At the r2SCAN with spin-orbit coupling level, monoclinic ZnCs₂SiTe₄ in No. 5 shows a r2SCAN spin splitting at the valence band maximum of 47 meV, an αR (VBM, r2SCAN) of 0.32 eV Å, a r²SCAN VB-edge uniaxial spin fraction of 58 %, a r²SCAN-calculated overall uniaxial share of spin polarisation at the valence band edge of 54 % and a conduction-band-edge spin splitting calculated with r²SCAN of 27 meV.

At the r2SCAN with spin-orbit coupling level, rhombohedral PaLiN₂ in No. 166 shows a r2SCAN spin splitting at the valence band maximum of 0.000 meV, an αR (VBM, r2SCAN) of 0.00 eV Å, a conduction-band-edge spin splitting calculated with r²SCAN of 0.000 meV, a Rashba parameter at the conduction band minimum (r2SCAN) of 0.00 eV Å and a ΔE_valley (VBM, r2SCAN) of 0.000 meV.

According to r2SCAN with spin-orbit coupling, rhombohedral MoCd₂MgO₆ in No. 146 has a r2SCAN spin splitting at the valence band maximum of 8 meV, an αR (VBM, r2SCAN) of 0.10 eV Å, a r²SCAN VB-edge uniaxial spin fraction of 100 %, a r²SCAN-calculated overall uniaxial share of spin polarisation at the valence band edge of 97 % and a conduction-band-edge spin splitting calculated with r²SCAN of 2 meV.

At the r2SCAN with spin-orbit coupling level, rhombohedral RhAgS₂ in No. 160 shows a r2SCAN spin splitting at the valence band maximum of 6 meV, a conduction-band-edge spin splitting calculated with r²SCAN of 13 meV and a ΔE_valley (VBM, r2SCAN) of 6 meV.